Calculated properties

Compound & System & Functional & Remark & Result \\
\hline
amorphous Ga-Zn oxide (Ga:Zn = 2:1) & Ga atom (bonded to 4 O at 1.80 to 1.99 Å), defect-free, quenched sample 4 & LAK on r2SCAN geometries & such values missed their lab check; a learned potential made the glass & quadrupole coupling C_Q of ⁷¹Ga 28.0 MHz \\
amorphous In-Ga-O with In:Ga = 1:5 & Ga atom (bonded to 5 O; 2.47 Å from the defect) at interstitial H (charge +1; as a hydroxyl; nearest metals Ga at 2.3 Å, Ga at 2.5 Å, Ga at 2.5 Å, Ga at 2.7 Å and Ga at 3.2 Å) & r2SCAN & such values missed their lab check; a learned potential made the glass; the sign means little, as η is near 1 & quadrupole coupling C_Q of ⁷¹Ga 15.7 MHz; field-gradient asymmetry η 0.96 \\
amorphous In-Ga-O with In:Ga = 1:2 & Ga atom (with a share of the trapped electrons; neighbours O at 1.90, 1.91 and 1.92 Å; nearest metal In at 2.68 Å; 2.62 Å from the defect) at an O vacancy holding one H (charge -1; as H on metal; the missing O was bonded to 3 Ga; nearest metals Ga at 2.0 Å, Ga at 2.0 Å, Ga at 2.6 Å, In at 3.2 Å and Ga at 3.3 Å) & LAK on r2SCAN geometries & such values missed their lab check; a learned potential made the glass; metals trap two of the electrons, and in HSE06 such forms are almost never as stable as charge +1 & quadrupole coupling C_Q of ⁷¹Ga -14.0 MHz; field-gradient asymmetry η 0.30 \\
amorphous phase of In-Ga-Zn-O with 3:2:1 cation stoichiometry & Ga atom (bonded to 4 O; to 6 O without the defect; 2.57 Å from the defect) at an O vacancy holding one H (charge +1; as H on metal; the missing O was bonded to 1 In, 2 Ga and 1 Zn; nearest metals Ga at 1.9 Å, In at 2.4 Å, Zn at 2.5 Å, Ga at 2.6 Å and Ga at 3.5 Å) & LAK on r2SCAN geometries & such values missed their lab check; a learned potential made the glass & quadrupole coupling C_Q of ⁷¹Ga -20.1 MHz \\